Computed values

[PET-OMat-S (machine-learned potential)] Ni2AlCu3O6 [No. 12]: transverse speed of sound in a polycrystal = 3.139 km/s, elastic Debye temperature = 473.8 K
[r2SCAN meta-GGA] ordered Al0.4Ga0.6N [No. 44]: transverse speed of sound in a polycrystal = 4.879 km/s, elastic Debye temperature = 725.2 K